[PW91] gallium aluminum arsenide (Ga₂AlAs₃) [P1, #1]: calculated widest band gap in the vicinity of the Fermi level = 0.479 eV, calculated E_gap (HOMO-LUMO) = 0.479 eV
[r²SCAN] intermetallic Li₅Sn₂ [R-3m, #166], neutral Li-site vacancy (next to 5 Li and 3 Sn), supercell size: 28 atoms, chemical potential limit: Sn-rich (remark: doubtful): ΔE_f = 0.36 eV